Computed values

compound & space group & theory & linear-in-k spin-splitting parameter of the conduction band edge from r²SCAN [eV Å] & relative weight of the Rashba component in the r2SCAN conduction-band-edge spin texture [%] & proportion of conduction band edge spin polarization along one axis, r2SCAN meta-GGA [%] & overall single-axis fraction of the CBM spin texture (r2SCAN) [%] & valence-band-edge valley splitting calculated with r²SCAN [meV] \\
\hline
MgZn$_2$Te$_3$ & I$\bar{4}$m2 & r2SCAN with spin-orbit coupling & 0.06 & 0.00 & 50 & 50 & 0.000 \\